DFT results

DD-PBE0 predicts that oxygen interstitial (O_i) in amorphous In2O3 (site whose q = 0 relaxed structure is a peroxide, In–O distances 2.21 and 2.42 Å to one O and 2.25, 2.32 and 2.56 Å to its partner) (remark: a learned potential made the glass; not checked against measurements, and a related check on crystals missed; one site in one model) has a transition level below conduction band (0/-2) of 1.11 eV and a transition level above valence band (0/-2) of 1.39 eV.